{"compound": "pristine Mo(110)", "system": "surface Mo atom (bonded to 10 Mo, and to C of the adsorbate; level with the adsorbate-free surface's top heavy atom; one of 2 alike) beside reacted GaEt3 (split into C4H10Ga (on Mo) and C2H5 (on Mo)), adsorption density 0.89 nm⁻²", "method": "r2SCAN+rVV10", "remark": "other products may be lower", "min. Mo-Mo bond distance [angstrom]": 2.67, "maximum Mo–Mo bond length [angstrom]": 3.12, "molybdenum–carbon bond distance to the adsorbate [angstrom]": 2.46}